Computed values

formula & case & functional & remark & Ir–Si interatomic distance (3 closest Si neighbours) [Å] & radial force constant k$_r$ between Ir and each of its 3 nearest Si neighbours [eV/Å²] & Ir–Si distance (4th nearest Si atom) [Å] & Ir–Si stretching force constant for the 4th nearest Si atom [eV/Å²] \\
\hline
diamond cubic Si & substitutional Ir atom (IrSi), q = -1 & r²SCAN & rough, as its electronic state depends on the k-points & 2.29 & 11.5 & 2.34 & 10.5 \\